DFT results

Q: What does HSE06 give for 15R-SZn (R3m)?
A: The computed bandgap is 3.44 eV.
In experiments on SZn (β (cubic)), the band gap is 3.6 eV (direct).

Task: estimate the HSE12s+SOC result for In3Al2As3Sb2 (R3m) (+3% biaxial strain in the (10-10) plane).
Answer: computed bandgap 0.00 eV